Computed values

Crystal, Symmetry, Method, Remark, Highest Γ-point phonon frequency [cm-1]
Zn2OS, I-42d, PBEsol, without LO-TO splitting, 466
Ru3RhAl4, P4/mmm, PBEsol, without LO-TO splitting, 371
YPt2GaGe, P4/nmm, SevenNet-l3i5 (machine-learned potential), doubtful: it relaxed to a cell whose proportions differ from the given one's by over 8%; without LO-TO splitting, 245
CrMnRuSb, F-43m, PET-OMat-S (machine-learned potential), without LO-TO splitting, 223
Ru2GeSi, P21, PBEsol, without LO-TO splitting, 428
TiIrPdCu, F-43m, SevenNet-l3i5 (machine-learned potential), without LO-TO splitting, 162
FeCo6Ni2, Immm, EAM (force field), without LO-TO splitting, 274
Au2SnBi2, P21/m, PBEsol, without LO-TO splitting, 146
RhPt5, P4/mmm, PET-MAD-S 1.6 (machine-learned potential), without LO-TO splitting, 204
SrCuIn3, I4mm, MACE-MPA-0 (machine-learned potential), without LO-TO splitting, 180
MoCoSi, F-43m, PBEsol, without LO-TO splitting, 332
GdNi4As2, P42/mnm, PBEsol, without LO-TO splitting, 282